DFT results

[r2SCAN] Na2CdSnTe4 (I-4, no. 82): me* = 0.29 m_e
[r2SCAN-L] MgCuZn2O4 (Pmm2): me* = 1.09 m_e